Calculated properties

compound  space group  case  method  result
hexagonal Na6CSe  P-6m2, hexagonal  -  r²SCAN  density of states within about 0.2 eV of the Fermi energy 0.167 states/eV per atom
MnSiN2  Pna21  +3.6% biaxial strain in the (001) plane, other dimensions held  r²SCAN  magnetic moment 0.00 μB/atom